Computed values

Al at the C position in 3C-CSi (chemical potentials referenced to the elemental phases) was studied in rev-vdW-DF2 with HSE06 band edges (remark: not checked against measurements), where its midgap formation energy equals 7.16 eV and its thermodynamically stable charge state at E_F = E_VBM + E_g/2 equals 1 e.
Hf at the Ga position in β-Ga2O3 (4i site, CN = 6 (O), d_avg = 2.00 Å, each μ equal to that of the pure element) was studied in r²SCAN with HSE06 band edges (remark: not checked against measurements), where its midgap formation energy equals -5.11 eV and its thermodynamically stable charge state at E_F = E_VBM + E_g/2 equals 1 e.
Within rev-vdW-DF2 with HSE06 band edges, Cd on Al's site in CuAu-ordered GaAlAs2 (P-4m2) (an ordered alloy, with the pure elements as reservoirs) (remark: not checked against measurements) is found to have a midgap formation energy of 1.29 eV and a thermodynamically stable charge state at E_F = E_VBM + E_g/2 of -1 e.
Within hybrid DFT (HSE06), a Cr interstitial defect in hawleyite (CdS) (chemical potentials referenced to the elemental phases) (remark: a lower state may be missing; a hybrid suits this metal reservoir poorly; not checked against measurements) is found to have a midgap formation energy of 0.22 eV, a thermodynamically stable charge state at E_F = E_VBM + E_g/2 of 2 e, a charge-state +3 formation energy (E_F at the VB maximum) of -1.90 eV, a charge-state +2 formation energy (E_F at the VB maximum) of -1.89 eV and a charge-state +1 formation energy (E_F at the VB maximum) of -0.77 eV.
Interstitial C in diamond-cubic Ge (Fd-3m) (with the pure elements as reservoirs) was studied in r²SCAN with HSE06 band edges (remark: an unsure finite-size correction; a lower state may be missing; not checked against measurements), where its midgap formation energy equals 4.79 eV and its thermodynamically stable charge state at E_F = E_VBM + E_g/2 equals 0.00 e.
Within hybrid DFT (HSE06), La on B's site in cubic BAs (F-43m) (with the pure elements as reservoirs) (remark: not converged with the cell's size; a hybrid suits this metal reservoir poorly; not checked against measurements) is found to have a midgap formation energy of 5.19 eV, a thermodynamically stable charge state at E_F = E_VBM + E_g/2 of 0.00 e, a charge-state +1 formation energy (E_F at the VB maximum) of 4.82 eV and a charge-state 0 formation energy (E_F at the VB maximum) of 5.19 eV.
Within hybrid DFT (HSE06), La at the Zr position in monoclinic O2Zr (chemical potentials referenced to the elemental phases) (remark: a hybrid suits this metal reservoir poorly; not checked against measurements) is found to have a midgap formation energy of 2.15 eV, a thermodynamically stable charge state at E_F = E_VBM + E_g/2 of -1 e, a charge-state +1 formation energy (E_F at the VB maximum) of 2.86 eV and a charge-state -1 formation energy (E_F at the VB maximum) of 4.79 eV.
Within r²SCAN+rVV10 with HSE06 band edges, a Na interstitial defect in tungstenite (S2W) (P6_3/mmc, No. 194) (chemical potentials referenced to the elemental phases) (remark: a lower state may be missing; not checked against measurements) is found to have a midgap formation energy of -0.22 eV and a thermodynamically stable charge state at E_F = E_VBM + E_g/2 of 1 e.
Within r²SCAN+rVV10 with HSE06 band edges, Ba at the Ge position in rhombohedral GeTe (chemical potentials referenced to the elemental phases) (remark: not checked against measurements) is found to have a midgap formation energy of -2.84 eV and a thermodynamically stable charge state at E_F = E_VBM + E_g/2 of 0.00 e.
A Mg interstitial defect in wurtzite BeO (chemical potentials referenced to the elemental phases) was studied in r²SCAN with HSE06 band edges (remark: a lower state may be missing; not checked against measurements), where its midgap formation energy equals 5.89 eV and its thermodynamically stable charge state at E_F = E_VBM + E_g/2 equals 2 e.
Si on Ti's site in anatase TiO2 (I41/amd) (with the pure elements as reservoirs) was studied in r²SCAN with HSE06 band edges (remark: not checked against measurements), where its midgap formation energy equals 2.00 eV and its thermodynamically stable charge state at E_F = E_VBM + E_g/2 equals 0.00 e.
Sn at the In position in zinc-blende AsIn (chemical potentials referenced to the elemental phases) was studied in hybrid DFT (HSE06) (remark: not checked against measurements), where its midgap formation energy equals 0.18 eV, its thermodynamically stable charge state at E_F = E_VBM + E_g/2 equals 1 e and its charge-state +1 formation energy (E_F at the VB maximum) equals -0.03 eV.
Hf at the Mg position in normal spinel Al2MgO4 (chemical potentials referenced to the elemental phases) was studied in hybrid DFT (HSE06) (remark: a hybrid suits this metal reservoir poorly; not checked against measurements), where its midgap formation energy equals 0.04 eV, its thermodynamically stable charge state at E_F = E_VBM + E_g/2 equals 2 e, its charge-state +2 formation energy (E_F at the VB maximum) equals -7.14 eV, its charge-state +1 formation energy (E_F at the VB maximum) equals -1.30 eV and its charge-state 0 formation energy (E_F at the VB maximum) equals 5.41 eV.
Within hybrid DFT (HSE06), a C interstitial defect in rutile F2Mg (P4_2/mnm, No. 136) (chemical potentials referenced to the elemental phases) (remark: a lower state may be missing; not checked against measurements) is found to have a midgap formation energy of 8.33 eV, a thermodynamically stable charge state at E_F = E_VBM + E_g/2 of 2 e, a charge-state +4 formation energy (E_F at the VB maximum) of -5.66 eV, a charge-state +2 formation energy (E_F at the VB maximum) of -1.14 eV, a charge-state 0 formation energy (E_F at the VB maximum) of 8.60 eV and a charge-state -1 formation energy (E_F at the VB maximum) of 15.71 eV.
Within r²SCAN+rVV10 with HSE06 band edges, S at the Sb position in cubic AlSb (chemical potentials referenced to the elemental phases) (remark: not checked against measurements) is found to have a midgap formation energy of -0.42 eV and a thermodynamically stable charge state at E_F = E_VBM + E_g/2 of 1 e.
Within r²SCAN with HSE06 band edges, Hf at the Zn position in sphalerite SeZn (chemical potentials referenced to the elemental phases) (remark: not checked against measurements) is found to have a midgap formation energy of 0.06 eV and a thermodynamically stable charge state at E_F = E_VBM + E_g/2 of 2 e.